Calculated properties

Formula & Functional & Remark & Thermodynamic energy threshold E$_{thr}$ at 0 K [eV] \\
\hline
gas-phase dissociative electron attachment e⁻ + HfCl2(OEt) → HfCl2 + OEt⁻ & r2SCAN-D4//ωB97X-D3(BJ) & not checked against measurements & 3.81 \\
gas-phase dissociative ionization e⁻ + SnMe3Br → SnMe3 + Br⁺ + 2 e⁻ & ωB97M-V//ωB97X-D3(BJ) & not checked against measurements & 15.36 \\